Calculated properties

We ran optPBE-vdW on Ba2NiCu in R3m and found that its volume is 34.3 Å³ per atom.